Computed values

Compound; Case; Theory; Bond length Li-Au (at the defect, 64-site cell, one k-point) [Å]
Si (silicon); substitutional Au paired with interstitial Li, q = -2, C3v; HSE06 at r²SCAN's lattice; 2.394